Simulation summary

At the DFT (PBEsol) level, Zn3Te2Se in Immm shows a lowest zone-center optical phonon frequency (negative if imaginary) of -51.54 cm-1.
At the DFT (PBEsol) level, L12 HfPt3 shows a lowest zone-center optical phonon frequency (negative if imaginary) of 117.5 cm-1.
According to DFT (PBEsol), CuZn2GaTe4 in I-42m (+1.6% (100) biaxial strain) has a lowest zone-center optical phonon frequency (negative if imaginary) of 55.38 cm-1.
At the DFT (PBEsol) level, Rb2GaScO4 in P2/m shows a lowest zone-center optical phonon frequency (negative if imaginary) of 76.79 cm-1, an ε∞ (isotropic average) of 4.147 and a static refractive index n(0) averaged over directions of 2.037.
At the SG4 level, BaPbSe2 in P63/mmc (lattice parameters set to BaCaSe2 values) shows a lowest zone-center optical phonon frequency (negative if imaginary) of 36.45 cm-1.
According to hybrid DFT (HSE06), Cu3Au-type MnNi3 (uniaxially strained by -1% along [001]) has a lowest zone-center optical phonon frequency (negative if imaginary) of 203.2 cm-1.
According to EAM (force field), Fe4Ag5 in I4/mmm has a lowest zone-center optical phonon frequency (negative if imaginary) of 88.68 cm-1.
At the DFT (r2SCAN) level, ScAl4N5 in I-4m2 (uniaxially strained by -2.25% along [100]) shows a lowest zone-center optical phonon frequency (negative if imaginary) of 133.2 cm-1, an isotropic average of the lattice thermal conductivity tensor at 300 K of 100.7 W/(m K), a κL perpendicular to c at 300 K of 130.7 W/(m K) and a κl,avg (300 K, no isotope scattering) of 100.8 W/(m K).
At the DFT (PBEsol) level, NbIrPb in F-43m shows a lowest zone-center optical phonon frequency (negative if imaginary) of 157.7 cm-1.
At the DFT (PBEsol) level, Rb2BaMgSb2 in P-4m2 shows a lowest zone-center optical phonon frequency (negative if imaginary) of 39.01 cm-1.
According to DFT (r2SCAN), SrNiAuCd in R3m (+1.5% biaxial strain in the (11-20) plane) has a lowest zone-center optical phonon frequency (negative if imaginary) of 69.24 cm-1.
According to PET-MAD-S 1.6 (machine-learned potential), Hg2Mg2Se3Te in P-4m2 (-0.8% (100) biaxial strain) has a lowest zone-center optical phonon frequency (negative if imaginary) of 17.55 cm-1.